First-principles data

Crystal  Case  Functional  Remark  Average ICOHP of the N-Al bonds for added N coordinated to 3 Al [eV]  ICOBI_avg (N–Al) for added N with 3 N–Al bonds
initially bare Al(111), after adsorbing 10.9 N per nm²  0.83 nm² cell  r2SCAN+rVV10  a rebuilt layer, which a real surface needn't reach; from a provisional projection  -6.64  0.79